* gaseous BeS, name: beryllium monosulfide: binary-encounter-Bethe (BEB) theory on G0W0 levels//ωB97X-D3(BJ) (remark: not checked against measurements) electron energy at the peak of the ionization cross section 50 eV
* gaseous SeMe(OSiMe3), name: methyl(trimethylsiloxo)selenium: binary-encounter-Bethe (BEB) theory on Hartree-Fock orbitals with an ωB97M-V threshold (remark: not checked against measurements) electron energy at the peak of the ionization cross section 72 eV
* gaseous SeCl(NHtBu), name: (tert-butylamido)chloroselenium: binary-encounter-Bethe (BEB) theory on G0W0 levels//ωB97X-D3(BJ) (remark: not checked against measurements) electron energy at the peak of the ionization cross section 70 eV